Calculated properties

Ga-Zn-O in the amorphous phase (Ga:Zn at. ratio 1:2), O atom (bonded to 1 Ga and 3 Zn; 3.45 Å from the defect) at interstitial H (charge +1; as a hydroxyl; nearest metals Zn at 2.2 Å, Ga at 2.5 Å, Zn at 2.5 Å, Zn at 2.9 Å and Ga at 3.0 Å) by DFT (r2SCAN) (remark: such values missed their lab check; a learned potential made the glass) => quadrupole coupling C_Q of ¹⁷O -2.65 MHz, field-gradient asymmetry η 0.42
α-AlF3 (01-12) surface with one additional AlF3 unit on it, reaction Al* + 3 F* + DME(g) → AlF3(DME)(g) (DME = 1,2-dimethoxyethane) at the added Al atom (originally bonded to 5 F), 1.92 nm² slab cell by r2SCAN+rVV10 (remark: not checked against measurements) => overall reaction energy per atom removed 1.74 eV
Ir (Fm-3m), (111) cleavage through a layer of substitutional Cd on Ir sites, cadmium sheet concentration 3.91/nm², equivalent to 1 in every 4 primitive planar cells, neutral supercell, split at an interlayer distance of 2.22 Å by DFT (r2SCAN) (remark: this method missed its lab check) => change in the relaxed work of separation per Cd atom (its segregation energy from the crystal to the new surface, negative if it embrittles) -1.49 eV, relative change in the relaxed work of separation (from the pure crystal's) -18.5 %
TaN (Fm-3m), substrate-free layer, 0.38 nm thick, parallel to the (111) plane, conduction along [1-21] at 300 K, 3 layers of atoms, each face ending in tantalum by DFT (r2SCAN) (remark: not checked against measurements) => ballistic conductance per width 5.70 G₀/nm, ballistic conductance per cross-sectional area 1.16 ×10¹⁵ S/m², ratio to the bulk's ballistic conductance per area 0.701, ratio to the bulk's conductivity (at the same constant relaxation time) 0.446
molybdenite (MoS2) (P63/mmc), N_S–F_S center, 2H polytype, at the measured lattice, charge 0, C3v symmetry, atom: the defect's N, with 3 Mo and 1 F as neighbours by DFT (r2SCAN) => single-atom (Einstein) wavenumber (stiffest axis, with all other atoms held) 589 cm-1, single-atom (Einstein) wavenumber (middle axis, with all other atoms held) 585 cm-1, single-atom (Einstein) wavenumber (softest axis, with all other atoms held) 563 cm-1
gas-phase acac/silyl exchange Rh(acac)(cod) + SiH2Cl2 → Rh(SiHCl2)(cod) + Hacac, Hacac: acetylacetone (enol), acac: acetylacetonate, cod: 1,5-cyclooctadiene by ωB97X-D3(BJ) (remark: an atom bridges the metal and another atom in the product) => Rh-Si distance (new bond in the first product) 2.24 Å, Rh-Si Mayer bond order (new bond in the first product) 0.90, Hirshfeld charge on the Rh in the first product 0.14 e
diffusion of the pair of substitutional Sn and a vacancy on Ni sites along the Σ3 (112)[1-10] symmetric tilt grain boundary in CsCl-type NiAl by DFT (PBEsol) (remark: not checked against measurements) => segregation energy from the same defect in bulk NiAl (negative if bound) -1.31 eV
the gas-phase ligand exchange Ir(acac)(CO)2 + Zn(C2H5)2 → Ir(C2H5)(CO)2 + Zn(C2H5)(acac), acac: acetylacetonate by PW6B95-D3(BJ) on a saddle from the learned potential OrbMol-v2 (remark: not checked against measurements; DFT didn't confirm this saddle) => transition-state electronic energy relative to the separated reactants (singlet path) -18.6 kJ/mol
rhombohedral perovskite LaAlO3, W_i by DD-RSH-CAM (remark: the guest may have taken a host atom's site) => distance from the W atom to its nearest neighbour, O (charge +6) 1.80 Å, distance from the W atom to its nearest neighbour, O (charge +5) 1.88 Å, distance from the W atom to its nearest neighbour, O (charge +4) 1.95 Å
reaction AlH(CH3)2* → Al(CH3)2* + H* on Al-terminated θ-CuAl2(001) precovered with 2.2 Me-amd per nm², 1.83 nm² cell, Me-amd: N,N'-dimethylacetamidinate by r2SCAN+rVV10//rev-vdW-DF2 (remark: the same calculation in rev-vdW-DF2 missed its lab check on clean surfaces' barriers; the layer has a lower arrangement that the search missed) => activation barrier from the adsorbed reactant 0.70 eV, reverse activation barrier from the separately adsorbed products 0.08 eV, energy of the transition state relative to the gas-phase reactant -1.52 eV
the reaction SiH2I2* → SiH2I* + I* on Ni/Si-terminated NiSi(111) precovered with 5.2 I per nm², 1.16 nm² cell by harmonic transition-state theory on RPBE//rev-vdW-DF2 (remark: it may split as it lands; the surface itself rearranges; the reactant is unbound in this method, so this means little) => log10 of the forward rate constant in s⁻¹ (200 °C) -13.0, log10 of the forward rate constant in s⁻¹ (300 °C) -8.6, log10 of the forward rate constant in s⁻¹ (400 °C) -5.5
alpha-Al2O3 (R-3c), Ga on Al's site next to a vacancy of Al, charge -1, spin 1, about C1 symmetry, nucleus: Al with 6 O at 1.83 to 1.96 Å, 1.87 Å from the atom with the most spin by hybrid DFT (HSE06) => quadrupole coupling eQVzz/h of ²⁷Al -2.01 MHz, field-gradient asymmetry η 0.50, net spin on the atom (in its Voronoi cell) -0.007 electrons, net s spin on the atom (in its PAW sphere) -0.003 electrons, net p spin on the atom (in its PAW sphere) -0.005 electrons, net d spin on the atom (in its PAW sphere) -0.001 electrons